Simulation summary

According to SOGGA, Pb5CdSe3S3 (P4/mmm) has a volume of 25.8 Å³ per atom.

According to HSE, GaVSe₄ (Pnc2, #30) has a formation energy of -0.41 eV per atom.

According to HSE, NbAu2 (P6/mmm) (+3% biaxial strain in the (0001) plane, other dimensions held) has a density of states within about 0.2 eV of the Fermi level of 0.209 states/eV per atom.

According to HSE, Ni₁₀SeS₇ (P1, #1) has a calculated band gap of 0.00 eV.